A surface Si atom (bonded to 3 N, and to Cl of the adsorbate; 0.3 Å above the adsorbate-free surface's top heavy atom) beside intact adsorbed SiMe3Cl on bare β-Si3N4(10-10) (coverage 0.76 per nm²) was studied in r²SCAN ΔSCF on r²SCAN+rVV10 geometries (remark: its lab check passed, but had no case like this; at best metastable, as a reacted form is lower), where its EB(Si 2p3/2) (adsorbate-free surface E_vac = 0, calibrated to one experimental line) equals 108.23 eV, its Si 2p3/2 binding energy shift relative to the substrate peak equals 0.84 eV, its Si 2p3/2 initial-state shift vs. the substrate line equals 0.83 eV and its screening component of the substrate-referenced silicon 2p3/2 binding-energy shift equals 0.01 eV.